DFT results

formula; space group; case; method; remark; result
Fe9Hf2Sc; R-3m, #166; point defect V_Hf^{×}, simulation box of 36 atoms; DFT-r2SCAN; -; "mean outward shift of the defect site's first shell of neighbours 0.008 Å; largest shift of a host atom 0.156 Å"
Au10VNb; C2/m, #12; -; PBEsol+SOC; "not the ground state; doubtful: the run may have ended in a false, metastable or unconverged electronic or spin state"; magnetic moment 0.24 μB/atom